Simulation summary

Crystal	Symmetry	Case	Theory	Result
wurtzite-stannite MgCu2SiSe4	-	tungsten substitutional on silicon, 12.5% W-doped	HSE06	lattice parameter a 8.004 Å; lattice parameter b 6.848 Å; unit-cell edge length c 6.553 Å; mean distance between the dopant and its 4 nearest neighbours 2.422 Å; relative change in volume per atom 0.659 %
Sr2PdCuAs4	Amm2, orthorhombic	-	PET-OMAD-S (machine-learned potential)	isotropic shear modulus μ (Hill approximation) 26.55 GPa; VRH Young's modulus 70.78 GPa; νH 0.333; polycrystalline longitudinal sound velocity 4.083 km/s; S-wave velocity of the polycrystalline material 2.044 km/s; θD from the mean sound velocity 247.2 K
LaIrGe	P2_13, cubic	-	r²SCAN+D3(BJ)-ATM	E_form -0.95 eV/atom
TaMn2Si	Fm-3m	-	optB86b-vdW	total magnetic moment per atom 0.24 μB per atom